First-principles data

monoclinic Zr2Sn3Se10 (C2/m), +1% biaxial strain parallel to (100) by PBE+D3(BJ) -> average volume per atom 25.5 Å³ per atom
CuGaF4 (R-3m) by SevenNet-0 (machine-learned potential) -> average volume per atom 11.3 Å³ per atom